Computed values

When Ti<sub>4</sub>CrPt<sub>3</sub> (space group P4/mmm) is calculated with PET-OMat-S (machine-learned potential), the average volume per atom is 15.2 Å^3/atom.
We ran MACE-MPA-0 (machine-learned potential) on Pb<sub>2</sub>SnTi<sub>3</sub>O<sub>9</sub> (space group Cmmm) and found that its average volume per atom is 12.5 Å^3/atom.